Computed values

Calculations on the gas-phase formation of ReF₅I and AlFI₂ from ReF₆ and AlI₃ via ligand exchange with PW6B95-D3(BJ)//ωB97X-D3(BJ) (remark: not checked against measurements; strong spin-orbit coupling is left out) yield a doublet-path TS enthalpy at 298 K, elementary step 1 of 2, from separated reactants of -0.9 kJ/mol.
Calculations on interstitial O near the interfaces of HfO₂ on an interfacial SiO₂ layer on Si(110) (0.9 Å into the amorphous SiO2 from interface 3, the second interface of SiO2 with HfO2, bonded to 1 Hf + 1 O + 1 Si at charge 0, bonded to 1 Hf + 1 Si at charge -2, Fermi level at the VBM of Si, against O2 molecules) with HSE (remark: one site in one model; includes a wider rearrangement of the stack; not converged with the cell's size; not checked against measurements) yield a formation energy for a defect charge of -2 of 1.23 eV.
With HSE06 on r2SCAN+rVV10 geometries, we obtain for a free-standing (100) film of 6 cation layers cut from cubic (fluorite, Fm-3m) CeO2 (with 1 × (O added as a peroxide) on each face per 29 Å² cell) (remark: this method missed its lab check; the k-mesh can miss a band edge) an IE from the bulk valence band edge (two-face mean) of 8.72 eV.
With r2SCAN+rVV10, we obtain for a Se vacancy with added O near the interface of amorphous Al₂O₃ on monolayer WSe₂ (d = 1.6 Å from interface 1 into ML WSe₂) (remark: one site in one model; includes a wider rearrangement of the stack; not checked against measurements) an energy gain on capture of a free O atom (positive if bound) without change of the charge state 0 of 7.53 eV, an energy gain on capture of a free O atom (positive if bound) without change of the charge state -1 of 6.98 eV, an energy to remove the bound O as a free atom, with EF at the VBM of monolayer WSe₂ of 7.53 eV and a passivation energy relative to a free O atom (positive for binding), mid-gap Fermi level of monolayer WSe₂ of 7.53 eV.
Calculations on the aqueous oxidation of the Si-P bond of SiH2(OH)-PH2 (a cluster model of phosphorus-doped silicon) by H2SO5 (3 additional explicit solvent waters, etchant standard state 1 mol/L, etchant pieces together from the start, non-lowest alternative, multistep oxidation) with ωB97M-V/C-PCM//B3LYP-D4 (remark: this method missed its lab check) yield a Gibbs free energy barrier at 25 °C (largest rise from the reactants or any preceding minimum) of 89.1 kJ/mol.
With r²SCAN, we obtain for V_O near the a-HfO₂/a-Al₂O₃ interface (5.0 Å from interface 1 on the amorphous Al₂O₃ side) (remark: one site in one model; a metastable level in HSE06; includes a wider rearrangement of the stack; an unsure charge correction; the same calculation in HSE06 missed its lab check) an E(+1/0) − EV, with EV of amorphous HfO₂ of 2.49 eV.
With RPBE, we obtain for the WSi₂(110)/TaN(111)/WSi₂(110) trilayer (C11b WSi₂, 7 atomic layers of N-terminated rock-salt TaN) (layers named in order from the bottom, domain matching 3:7:3 in surface cells, strain within 3.4%, close-packed rows offset in azimuth by 19° then 19° relative to the preceding layer) (remark: the same calculation in r2SCAN missed its lab check; an idealized interface; a lower structure may exist; a layer is distorted or partly rebuilt; counted to the lower form of the bare face) a Wad at the lower WSi₂/TaN interface of 1.07 J m-2 and an adhesive work between TaN and the WSi₂ above it of 1.01 J m-2.
Calculations on AlMe2(OiPr) adsorbed on bare wurtzite ZnO(10-10) (coverage 0.75 per nm², intact) with r2SCAN+rVV10 yield a minimum O-Zn distance between adsorbate O and surface Zn of 1.97 Å, a minimum Al-O distance between adsorbate Al and surface O of 1.83 Å, a largest Δr(Al–O) upon adsorption of 0.123 Å, a largest Δr(C–O) upon adsorption of 0.030 Å and a largest Δr(Al–C) upon adsorption of 0.026 Å.